{"formula": "a-Zr0.54Hf0.46Ox", "xc": "r²SCAN with HSE06's shift", "remark": "a learned potential made the glass", "calculated Tauc gap [eV]": 5.190, "refractive index (633 nm)": 2.118}
{"formula": "a-Hf0.6La0.35Al0.05O1.8", "xc": "r2SCAN", "remark": "a learned potential made the glass", "static dielectric constant ε_0": 20.792}
{"formula": "amorphous Sb8Te82Se10", "xc": "r²SCAN+rVV10", "remark": "a learned potential made the glass; this method failed its lab check; its conductivities tend to be low", "κ_AF(300 K) [W/(m K)]": 0.150, "thermal diffusivity at 300 K [mm²/s]": 0.131}
{"formula": "a-Ti0.38Zr0.33Nb0.29O2.145", "xc": "r²SCAN+rVV10", "remark": "a learned potential made the glass", "harmonic specific heat at 100 K [J/g·K]": 0.199, "harmonic specific heat at 150 K [J/g·K]": 0.316, "harmonic specific heat at 200 K [J/g·K]": 0.408, "harmonic specific heat at 250 K [J/g·K]": 0.477, "harmonic specific heat at 300 K [J/g·K]": 0.528, "harmonic specific heat at 400 K [J/g·K]": 0.594}